Within MS0, Hf2S7Se3Zr3 (Cm) (remark: doubtful: it includes the strain energy of another functional's geometry) is found to have a formation energy of -1.59 eV atom⁻¹. The (001) surface plane of intermetallic BaMgAg (Pnma) (4.5 Å thick film) was studied in HSE12s, where its N(E) within ~0.2 eV of EF equals 0.797 states/eV per atom. A neutral P vacancy (site 3 of 7) in Ga5Al2P7 (R3m) (42-atom cell) was studied in r2SCAN, where its average outward displacement of the defect's nearest neighbors equals -0.190 Å and its max. displacement of host atoms equals 0.311 Å. The (10-11) surface plane of intermetallic Y2Pd4Sn (R-3m) (3.9 Å thick film) was studied in PET-OMat-S (machine-learned potential), where its surface energy γ equals 1.25 J/m2. The (11-20) surface plane of intermetallic BaPdZn2 (R3m) (8.8 Å thick film) was studied in HSE12s, where its N(E) within ~0.2 eV of EF equals 0.530 states/eV per atom. Within N12, the (010) surface plane of AsBiCa2Cd (Cmc2_1) (8.1 Å thick film) is found to have a conduction band minimum below the vacuum level of 2.03 eV. c-boron monophosphide was studied in HSE06, where its computed Eg equals 2.05 eV. Experimentally, BP (F-43m) has a band gap of 2.0 eV (298 K). Within vdW-DF2, Rb6TeSe5 (P31m) is found to have a formation energy of -1.02 eV atom⁻¹. A Cd-on-Ga substitution (Cd_{Ga}) (next to 8 Ir and 4 V) in intermetallic VIr4Ga3 (C2/m) (1 out of 12) was studied in PBEsol (remark: doubtful: it relaxed to a cell whose proportions differ from the given one's by over 8%), where its ΔE_sub equals 1.64 eV. A Mg-on-W substitution (Mg_{W}) in MoPt2-type Pt2W (1 out of 9) was studied in r2SCAN, where its ΔE_sub equals -0.66 eV. intermetallic Hf3PtCu2Zn3 (P-62m) was studied in PBEsol, where its average volume per atom equals 15.9 Å3/atom. A Hf-on-Sc substitution (Hf_{Sc}) in intermetallic Sc2PdAu (P4/mmm) (1 out of 16) was studied in HSE06, where its ΔE_sub equals 0.73 eV. Within r2SCAN, a (10-11)-oriented slab of Mo2O3 (molybdenum sesquioxide) (~10 Å thick) is found to have a N(E) within ~0.2 eV of EF of 0.322 states/eV per atom. Within optPBE-vdW, Ca4GeSi3Sr4 (I4mm) is found to have a B0 of 33 GPa. The (11-20) surface of UPt (R-3m) (8.5 Å film) was studied in PBEsol, where its magnetic moment per atom equals 0.74 μB per atom. Within r²SCAN+D3(BJ)-ATM, the (100) surface plane of ordered Cd0.8Hg0.2Te (I-4m2) (4.6 Å thick film) (remark: doubtful: it includes the strain energy of another functional's geometry) is found to have a surface energy γ of 0.29 J/m2.